When SbC2H2I3 (P4/mmm, no. 123) is calculated with r2SCAN+rVV10, the enthalpy of formation is 0.21 eV/atom.